r2SCAN+rVV10 gives TiI4 on an isolated monolayer of MoS2 (not dissociated, surface concentration 0.72E14 cm-2) a shortest nonbonded distance from adsorbate I to surface S of 3.85 Å and a largest change in I-Ti bond length on adsorption of 0.002 Å.